Compound & Space group & Theory & Computed band gap [eV] \\
\hline
AgInSnS4 & Imma & DFT-HSE06 & 1.4 \\